HSE06 hybrid DFT gives substitutional La_Si near the interface of SiO2 on a Si3N4 substrate (d = 1.8 Å from interface 2 into a-SiO2, first shell 1 N / 3 O) (remark: one site in one model; this method missed its lab check) a transition level above valence band of amorphous Si3N4 (0/-1) of 0.41 eV, a transition level below conduction band of amorphous Si3N4 (0/-1) of 4.03 eV, a transition level above valence band of amorphous SiO2 (0/-1) of 2.75 eV and a transition level below conduction band of amorphous SiO2 (0/-1) of 4.72 eV.